{"compound": "zinc-blende GaP", "space_group": "F-43m", "system": "Hf on Ga's site, charge -1, spin 1, about C3v symmetry, nucleus: P with 3 Ga at 2.34 Å and 1 Hf at 2.48 Å, 2.48 Å from the atom with the most spin, mean of 3 alike", "method": "DD-PBE0 on HSE06 geometries", "remark": "the isotropic part lacks core polarization", "³¹P Fermi contact hyperfine constant [MHz]": -40.2, "anisotropic part of the ³¹P hyperfine tensor, (A∥ − a_iso)/2 [MHz]": -0.70}